We ran DFT-r2SCAN on V4Co5Sb5 (space group I-4) and found that its K0 is 152 GPa.
When MgRuCuZn (space group Pmmm) is calculated with DFT-r2SCAN, the K0 is 137 GPa.
When LaMg2Sn2 (space group I4/mmm) is calculated with DFT-r2SCAN, the K0 is 54 GPa.
We ran DFT-r2SCAN on SrLa2Pd9 (space group R-3m) and found that its K0 is 117 GPa.
When LaNiGa2 (space group Cmmm) is calculated with DFT-r2SCAN, the K0 is 91 GPa.
When Ba5Ga5Si (space group P-6m2) is calculated with DFT-r2SCAN, the K0 is 33 GPa.
When CaLu2O4 (space group Fd-3m) is calculated with DFT-r2SCAN, the K0 is 130 GPa.
When La3Se2S (space group P-3m1) is calculated with r²SCAN+rVV10, the K0 is 80 GPa.